First-principles data

Al3DySrO7 (Cmm2) was studied in r²SCAN shifted to the HSE06 gap, where its refractive index at 589 nm (along a) equals 1.74, its refractive index at 589 nm (along b) equals 1.72 and its refractive index at 589 nm (along c) equals 1.72.
Within r²SCAN, Zr4Ge2CN (P-3m1) is found to have a nearest neighbours (Zr–N) of 2.28 Å, a nearest neighbours (Zr–C) of 2.30 Å and a nearest neighbours (Zr–Ge) of 2.87 Å.